First-principles data

N-for-O substitution in amorphous In-Ga oxide with 1 In to every 5 Ga, charge +1, as N bonded to an O, with O bonded to Ga at 1.97 Å, Ga at 2.00 Å, and N bonded to Ga at 1.92 Å, Ga at 1.92 Å, Ga at 1.95 Å | DFT (r2SCAN) (remark: a learned potential made the glass) | bond length d(O-N): 1.555 Å | harmonic frequency of the defect's highest localized mode with the host clamped: 796 cm-1 | QTAIM charge of that O atom: -0.87 e | QTAIM charge of that N atom: -0.97 e
N on O's site in amorphous In-Ga-Zn oxide (In:Ga:Zn = 3:1:2), charge +1, as N bonded to an O, with O bonded to In at 2.19 Å, In at 2.24 Å, In at 2.52 Å, and N bonded to Ga at 1.90 Å, Zn at 1.96 Å, In at 2.19 Å | DFT (r2SCAN) (remark: a learned potential made the glass) | bond length d(O-N): 1.509 Å | harmonic frequency of the defect's highest localized mode with the host clamped: 800 cm-1 | QTAIM charge of that O atom: -0.89 e | QTAIM charge of that N atom: -0.90 e
nitrogen substituting for oxygen in amorphous indium gallium zinc oxide (In:Ga:Zn = 1:2:1), charge +1, as N bonded to an O, with O bonded to In at 2.08 Å, Ga at 2.34 Å, and N bonded to Ga at 1.93 Å, Zn at 1.98 Å, Zn at 1.99 Å | DFT (r2SCAN) (remark: a learned potential made the glass) | bond length d(O-N): 1.513 Å | harmonic frequency of the defect's highest localized mode with the host clamped: 812 cm-1 | QTAIM charge of that O atom: -0.88 e | QTAIM charge of that N atom: -0.90 e
nitrogen substituting for oxygen in amorphous indium gallium zinc oxide (In:Ga:Zn = 2:3:1), charge +1, as N bonded to an O, with O bonded to Ga at 1.84 Å, Ga at 2.01 Å, and N bonded to Ga at 1.87 Å, In at 2.10 Å | DFT (r2SCAN) (remark: a learned potential made the glass) | bond length d(O-N): 1.518 Å | harmonic frequency of the defect's highest localized mode with the host clamped: 816 cm-1 | QTAIM charge of that O atom: -0.95 e | QTAIM charge of that N atom: -0.87 e
N-for-O substitution in amorphous In-Zn oxide with 1 In to every 2 Zn, charge +1, as N bonded to an O, with O bonded to In at 2.15 Å, In at 2.23 Å, In at 2.58 Å, and N bonded to Zn at 1.94 Å, In at 2.15 Å, In at 2.20 Å | DFT (r2SCAN) (remark: a learned potential made the glass) | bond length d(O-N): 1.531 Å | harmonic frequency of the defect's highest localized mode with the host clamped: 751 cm-1 | QTAIM charge of that O atom: -0.90 e | QTAIM charge of that N atom: -0.85 e
N on O's site in amorphous InGaZnO4 (cooled at 3 K/ps), charge +1, as N bonded to an O, with O bonded to In at 2.28 Å, In at 2.34 Å, In at 2.46 Å, and N bonded to Ga at 1.90 Å, Zn at 1.99 Å, In at 2.29 Å | DFT (r2SCAN) (remark: a learned potential made the glass) | bond length d(O-N): 1.526 Å | harmonic frequency of the defect's highest localized mode with the host clamped: 745 cm-1 | QTAIM charge of that O atom: -0.90 e | QTAIM charge of that N atom: -0.89 e
nitrogen substituting for oxygen in amorphous indium gallium zinc oxide (In:Ga:Zn = 1:3:2), charge +1, as N bonded to an O, with O bonded to Ga at 1.88 Å, Zn at 2.15 Å, and N bonded to Ga at 1.92 Å, Ga at 1.96 Å, Zn at 2.10 Å | DFT (r2SCAN) (remark: a learned potential made the glass) | bond length d(O-N): 1.535 Å | harmonic frequency of the defect's highest localized mode with the host clamped: 770 cm-1 | QTAIM charge of that O atom: -0.88 e | QTAIM charge of that N atom: -0.93 e
nitrogen substituting for oxygen in amorphous indium gallium zinc oxide (In:Ga:Zn = 2:2:1), charge +1, as N bonded to an O, with O bonded to Ga at 1.95 Å, In at 2.12 Å, and N bonded to Ga at 1.87 Å, Zn at 2.01 Å, Ga at 2.02 Å | DFT (r2SCAN) (remark: a learned potential made the glass) | bond length d(O-N): 1.541 Å | harmonic frequency of the defect's highest localized mode with the host clamped: 815 cm-1 | QTAIM charge of that O atom: -0.89 e | QTAIM charge of that N atom: -0.95 e
N-for-O substitution in amorphous In-Ga oxide with 1 In to every 2 Ga, charge +1, as N bonded to an O, with O bonded to Ga at 1.92 Å, Ga at 2.04 Å, and N bonded to Ga at 1.95 Å, Ga at 2.06 Å, In at 2.21 Å | DFT (r2SCAN) (remark: a learned potential made the glass) | bond length d(O-N): 1.529 Å | harmonic frequency of the defect's highest localized mode with the host clamped: 783 cm-1 | QTAIM charge of that O atom: -0.93 e | QTAIM charge of that N atom: -0.88 e
nitrogen substituting for oxygen in amorphous indium gallium zinc oxide (In:Ga:Zn = 1:1:2), charge +1, as N bonded to an O, with O bonded to Ga at 1.92 Å, Zn at 2.20 Å, and N bonded to Zn at 1.95 Å, In at 2.16 Å, In at 2.20 Å | DFT (r2SCAN) (remark: a learned potential made the glass) | bond length d(O-N): 1.506 Å | harmonic frequency of the defect's highest localized mode with the host clamped: 798 cm-1 | QTAIM charge of that O atom: -0.88 e | QTAIM charge of that N atom: -0.85 e
N-for-O substitution in amorphous In-Zn oxide with 1 In to every 5 Zn, charge +1, as N bonded to an O, with O bonded to Zn at 1.91 Å, Zn at 1.97 Å, In at 2.37 Å, and N bonded to Zn at 1.98 Å, Zn at 1.98 Å, In at 2.17 Å | DFT (r2SCAN) (remark: a learned potential made the glass) | bond length d(O-N): 1.551 Å | harmonic frequency of the defect's highest localized mode with the host clamped: 758 cm-1 | QTAIM charge of that O atom: -0.94 e | QTAIM charge of that N atom: -0.85 e
nitrogen substituting for oxygen in amorphous indium gallium zinc oxide (In:Ga:Zn = 1:4:1), charge +1, as N bonded to an O, with O bonded to Zn at 1.99 Å, Ga at 2.00 Å, and N bonded to Ga at 1.92 Å, Zn at 2.08 Å, In at 2.28 Å | DFT (r2SCAN) (remark: a learned potential made the glass) | bond length d(O-N): 1.556 Å | harmonic frequency of the defect's highest localized mode with the host clamped: 729 cm-1 | QTAIM charge of that O atom: -0.92 e | QTAIM charge of that N atom: -0.91 e